Cd4Se3S (space group Amm2) by Stillinger-Weber (force field) -> incompressibility 52 GPa
BiAuPd4Mg2 (11-20) surface (space group No. 166), 6.8 Å thick by r²SCAN+SOC -> WF 4.5 eV
GaIrSc (10-10) surface (space group No. 189), 6.1 Å thick by GGA-PBEsol -> density of states within about 0.2 eV of the Fermi energy 0.584 states/eV per atom
AlIn2Mg9 (space group No. 123), neutral Al antisite on the In site, 48-atom simulation cell, with respect to the elemental phases by GGA-PBEsol -> E_form 0.4 eV
Hf3ZrS2Se6, neutral Se vacancy (site 6 of 6) in a sheet, 36-atom cell by r2SCAN meta-GGA -> WF 4.8 eV
RbGaBiH (space group P3m1), neutral Bi vacancy, 36-atom cell, from the pure elements by HSE06 hybrid DFT (remark: doubtful: it includes the strain energy of another functional's geometry) -> E_form 2.7 eV
chalcostibite CuSbS2, I substitutional on S (4-fold site), 6.25% I doping by TASK -> computed largest Eg near the Fermi energy 0.862 eV, computed gap between the highest occupied and lowest unoccupied levels 0.000 eV; vs measured: undoped CuSbS2 (Pnma): band gap = 1.5 eV
SbTeBr (space group C2/m), Bi substituting for Te, 1 in 12 by M11 -> computed largest Eg near the Fermi energy 1.855 eV, computed gap between the highest occupied and lowest unoccupied levels 0.000 eV